Computed values

| formula | symmetry | system | method | remark | result |
|---|---|---|---|---|---|
| Al4In2P3As3 | Cm, no. 8 | - | PBEsol | doubtful: it includes the strain energy of another functional's geometry | formation energy -0.38 eV per atom |
| HfZrO4 | P21 | - | PBEsol | - | lattice constant a 5.103 Å; lattice constant b 5.187 Å; lattice constant c 5.269 Å; density 8.059 g/cm³; mean distance to the nearest neighbour 2.075 Å; β of the conventional cell 99.58 ° |
| YAl2Ge2 | P-3m1, no. 164 | - | AM05 | - | density of states within about 0.4 eV of the Fermi level 0.291 states/eV per atom |
| MgMnSeTe | Pm, no. 6 | - | PBEsol | - | computed gap between filled and empty levels 0.029 eV |
| Cs2SeBr6 | Fm-3m | (111) surface, 6.2 Å film | r2SCAN | - | ionization potential 6.53 eV |
| SnGe13Si2 | P3m1 | P substituting for Ge (site 8 of 13), 1 in 39 | PBE | - | lattice constant a 4.077 Å; lattice constant c 26.75 Å; mean distance from the doped site to its 4 nearest neighbours 2.505 Å; change in volume per atom -0.105 % |
| hexagonal diamond elemental tin | P6_3/mmc, no. 194 | (10-10) face, H-terminated 4.0 Å slab | PBEsol | - | distance between the film's outermost nuclei other than H 1.232 Å; shortest distance between two atoms other than H 2.792 Å |
| LuSc2F9 | Cmmm | - | r2SCAN | - | computed widest gap near the Fermi level 5.972 eV; computed gap between filled and empty levels 5.972 eV |
| ZnSiS3 | Cc | - | PBEsol | - | lowest optical phonon at the zone centre (negative if imaginary) 76.33 cm⁻¹ |
| 3R-MoS2 | R3m | sheet, 1 layer | LDA | - | computed band gap 1.79 eV |
| In9Ga3Se6TeS5 | P31m | - | PBE+D3(BJ) | - | mean electron effective mass 0.11 electron masses |
| VSn4S10 | C2/m, no. 12 | nanosheet, 1L nanosheet | PBE+D3(BJ) | doubtful | work function 5.96 eV |
| MgCdSSe | R3m, no. 160 | (11-20) face, film thickness 4.2 Å | PBE+D4 | - | ionization potential 6.20 eV |
| rhombohedral K2Sn2O3 | - | - | PBE | doubtful | mean electronic relative permittivity 4.939; long-wavelength refractive index (mean over directions) 2.222 |
| hR3-calcium disilicide | - | (11-20) face, film thickness 5.7 Å | r2SCAN | - | density of states within about 0.2 eV of the Fermi level 0.395 states/eV per atom |
| RuIr | P-6m2, no. 187 | - | PBEsol | - | density of states within about 0.2 eV of the Fermi level 0.866 states/eV per atom; mean Fermi velocity 5.603 10⁵ m/s |